{"compound": "AlPtCoTi", "space_group": "I-4m2", "method": "rev-vdW-DF2", "density of states within about 0.2 eV of the Fermi level [states/eV per atom]": 0.531, "mean Fermi velocity [10⁵ m/s]": 2.213}
{"compound": "Mg3Pb3Se2Te4", "space_group": "P3m1", "method": "MACE-MPA-0 (machine-learned potential)", "remark": "without LO-TO splitting", "highest zone-center phonon frequency [cm-1]": 268}